Calculated properties

H diffusion along the Σ5 (210)[001] symmetric tilt grain boundary in fcc Ag by r2SCAN (remark: this method missed its lab check) -> interstitial H migration energy along [001] 0.15 eV, interstitial H migration energy along [1-20] 0.17 eV
Ga-Zn-O in the amorphous phase (Ga:Zn at. ratio 5:1), Ga atom (bonded to 4 O at 1.83 to 1.94 Å), sample 7, generated by quenching, no defect introduced by r2SCAN (remark: such values missed their lab check; a learned potential made the glass) -> ⁷¹Ga NMR quadrupolar coupling parameter C_Q -16.5 MHz, η_Q 0.79
wurtzite GaN (No. 186), complex formed by Ga-site Ca and N-site As, charge-state-specific ground-state geometry by DD-r²SCAN (remark: not checked against measurements) -> relaxation volume for q = +1, E_F at the VBM 25.6 Å3, relaxation volume (charge state +1, electron reservoir at the CBM) 31.7 Å3, sensitivity of the defect formation energy to biaxial tensile strain in the (001) plane, charge state +1, electron chemical potential at the VBM -479 meV/%, strain derivative of the defect formation energy for uniaxial stress along [100] (tensile strain positive), charge state +1, E_F at the VBM, minimum over defect orientations -255 meV/%, max. dE_f/dε over orientations (uniaxial stress ∥ [100], tensile ε > 0, q = +1, E_F = E_VBM) -31 meV/%
bare Rh(111), band of the C-O stretch of CO bonded to three Rh (one mode per cell) at the reacting site after the step CoCp(CO)2 → Co(C5H5)(CO)* + CO*, 1.0 nm² cell by r²SCAN+rVV10 (remark: the product may have lower forms) -> d_avg of the bonds involved in the stretching mode 1.191 Å, Cartesian force constant of the bonded pair projected onto the bond axis 73.4 eV/Å²
reconstructed clean monoclinic HfO2(001) in which each replaced O then gave way to 2 F, at 2.8 per nm², recoil ejection of HfF from the surface, kick away from the surface along its normal, on HfF as a whole incl. bridging ligands, 4 Hf-O, 1 Hf-F and 1 F-Hf anchoring bonds, Hf 1.21 Å below the topmost atom, 1.06 nm² cell, 0 K by HSE06 on r²SCAN geometries (remark: not checked against measurements) -> unrelaxed removal energy of neutral HfF (all atoms fixed) 19.91 eV
the reaction Ir(CH2CHCHCH2)(Cp)* + O* → Ir(CH2CHCCH2)(Cp)* + OH* on Ir(111) precovered with 7.4 O per nm², 1.61 nm² cell by harmonic transition-state theory on optB88-vdW//rev-vdW-DF2 (remark: the same calculation in rev-vdW-DF2 missed its lab check on clean surfaces' barriers; the barrier may be too high, as the path starts above the reactants' lowest state; a lower path, on which other bonds change too, may exist; may be too fast, as any rise to the separated fragments isn't counted) -> log10 of the forward rate constant in site⁻¹ s⁻¹ at 200 °C and unit coverages -2.0, log10 of the forward rate constant in site⁻¹ s⁻¹ at 300 °C and unit coverages 0.8, log10 of the forward rate constant in site⁻¹ s⁻¹ at 400 °C and unit coverages 2.8
a-InGaZnO (In:Ga:Zn = 1:2:1), Ga atom (bonded to 4 O at 1.81 to 1.87 Å) (the higher in coupling of 2 such), sample 6, generated by quenching, no defect introduced by HSE06 on r²SCAN geometries (remark: such values missed their lab check; a learned potential made the glass) -> ⁷¹Ga NMR quadrupolar coupling parameter C_Q 16.3 MHz
zinc-blende GaAs (F-43m), Si on As's site next to Te on As's site, in its lowest form at each charge by HSE06 -> relaxation volume of the defect with charge 0 11.8 Å3, biaxial strain coefficient of the defect formation energy ((001) plane, tensile positive), lowest value over all orientations, charge state 0 -62 meV/%, maximum dE_f/dε over defect orientations for biaxial tensile strain in the (001) plane, charge state 0 -60 meV/%, strain derivative of the defect formation energy under uniaxial tension along [110], charge state 0 -30 meV/%
amorphous form of Ga2O3, O atom (bonded to 3 Ga; 2.88 Å from the defect) at an O vacancy holding one H (charge -1; as H on metal; the missing O was bonded to 3 Ga; nearest metals Ga at 1.9 Å, Ga at 2.0 Å, Ga at 2.2 Å, Ga at 3.0 Å and Ga at 3.2 Å) by HSE06 on r²SCAN geometries (remark: such values missed their lab check; a learned potential made the glass; metals trap two of the electrons) -> ¹⁷O NMR quadrupolar coupling parameter C_Q 5.51 MHz
rhombohedral AlLaO3 (No. 167), La-site Pt, atoms exchanged with reservoirs of the pure elements by HSE06 (remark: a hybrid suits this metal reservoir poorly; not checked against measurements) -> defect formation energy ΔH_D,q (q = -2, E_F = E_V) 16.69 eV, defect formation energy ΔH_D,q (q = -3, E_F = E_V) 20.93 eV
regular Si-O bond in the near-interface region of SiO2 on the (1-100) surface of GaN, 1.3 Å into the amorphous SiO2 from interface 1, total charge 0, reaction: Si-O + H2O → Si-OH + H-O by RPBE + transition-state theory with a kT/h prefactor (remark: one path at one site in one model; the bonds that change differ from those named; may include a change elsewhere in the stack; not checked against measurements) -> lg(k_f/s⁻¹), ZPE-corrected, at 125 °C -13.1, lg(k_f/s⁻¹), ZPE-corrected, at 400 °C -2.2, base-10 logarithm of the reverse rate constant (s⁻¹) including zero-point energy at 125 °C -11.5, base-10 logarithm of the reverse rate constant (s⁻¹) including zero-point energy at 400 °C -1.3
excess Ag atom in non-crystalline GeSe2, charge state +1, averaged over cells by HSE06 on r²SCAN geometries (remark: not checked against measurements; a learned potential made the glass; the guest binds to a flaw of the glass in some cells) -> overall barrier to travel 10 Å from the most stable position 0.65 eV